First-principles data

HSE12 run on Sc2AsTe (P63/mmc, hexagonal), (11-20) slab, 9.8 Å thick layer finished: D(E) averaged from about 0.4 eV below to about 0.4 eV above E_F = 0.324 states/eV per atom